Calculated properties

We ran r²SCAN+rVV10 on Se-substituted zinc blende Zn$_{0.67}$Mg$_{0.33}$O (4.17% of anion sites) (zero stress, one Zn$_{32}$Mg$_{16}$O$_{46}$Se$_2$ special quasirandom structure (SQS)) and found that its Zn effective coordination number is 3.8, its average length of bonds to Zn is 1.980 Å, its Mg effective coordination number is 4.0, its average length of bonds to Mg is 1.969 Å, its O effective coordination number is 4.0 and its average length of bonds to O is 1.973 Å. When lithium and scandium co-doped zinc blende ZnO, 8.33 at.% Li and 8.33 at.% Sc on the cation sublattice (zero stress, one Zn$_{40}$Li$_4$Sc$_4$O$_{48}$ special quasirandom structure (SQS)) is calculated with r²SCAN+rVV10, the Zn effective coordination number is 4.0, the average length of bonds to Zn is 1.965 Å, the Sc effective coordination number is 4.0, the average length of bonds to Sc is 1.981 Å, the Li effective coordination number is 3.9 and the average length of bonds to Li is 1.962 Å. When S-substituted zinc blende Zn$_{0.67}$Mg$_{0.33}$O (8.33% of anion sites) (zero stress, one Zn$_{32}$Mg$_{16}$O$_{44}$S$_4$ special quasirandom structure (SQS)) is calculated with r²SCAN+rVV10, the Zn effective coordination number is 3.8, the average length of bonds to Zn is 1.992 Å, the Mg effective coordination number is 4.0, the average length of bonds to Mg is 1.969 Å, the O effective coordination number is 4.0 and the average length of bonds to O is 1.975 Å. We ran r²SCAN+rVV10 on cation-deficient wurtzite Zn$_{0.67}$Mg$_{0.33}$O with 6.25% of cation sites vacant to compensate In on 12.5% of cation sites (zero stress, one Zn$_{23}$Mg$_{16}$In$_6$O$_{48}$ special quasirandom structure (SQS)) and found that its Zn effective coordination number is 4.0, its average length of bonds to Zn is 1.971 Å, its Mg effective coordination number is 4.1, its average length of bonds to Mg is 1.985 Å, its In effective coordination number is 4.2 and its average length of bonds to In is 2.082 Å. We ran r²SCAN+rVV10 on B3-type ZnS with Cd at 8.33% cation-site occupancy (zero stress, one Zn$_{44}$Cd$_4$S$_{48}$ special quasirandom structure (SQS)) and found that its Zn effective coordination number is 4.0, its average length of bonds to Zn is 2.329 Å, its Cd effective coordination number is 4.0, its average length of bonds to Cd is 2.499 Å, its S effective coordination number is 4.0 and its average length of bonds to S is 2.338 Å. We ran r²SCAN+rVV10 on Zn-substituted m-phase ZrO$_2$ (P21/c) with a Zn cation fraction of 3.12% and a compensating O-vacancy fraction of 1.56% (+2% biaxial strain relative to the polar phase's (001) plane, lowest-energy orientation for this phase, one Zr$_{31}$ZnO$_{63}$ SQS cell) and found that its Zn effective coordination number is 5.3, its average length of bonds to Zn is 2.109 Å, its Zr effective coordination number is 6.6, its average length of bonds to Zr is 2.136 Å, its O effective coordination number is 3.4 and its average length of bonds to O is 2.138 Å. When cation-deficient rocksalt Zn$_{0.67}$Mg$_{0.33}$O with 8.33% Al and 4.17% compensating vacancies on the cation sublattice (zero stress, one Zn$_{26}$Mg$_{16}$Al$_4$O$_{48}$ special quasirandom structure (SQS)) is calculated with r²SCAN+rVV10, the Zn effective coordination number is 5.8, the average length of bonds to Zn is 2.113 Å, the Mg effective coordination number is 5.9, the average length of bonds to Mg is 2.092 Å, the Al effective coordination number is 5.8 and the average length of bonds to Al is 1.941 Å. When Li/Ga co-doped rocksalt ZnO with 25% Li and 25% Ga on the cation sites (zero stress, one Zn$_{24}$Li$_{12}$Ga$_{12}$O$_{48}$ special quasirandom structure (SQS)) is calculated with r²SCAN+rVV10, the Zn effective coordination number is 5.8, the average length of bonds to Zn is 2.104 Å, the Ga effective coordination number is 5.7, the average length of bonds to Ga is 1.995 Å, the Li effective coordination number is 5.7 and the average length of bonds to Li is 2.134 Å.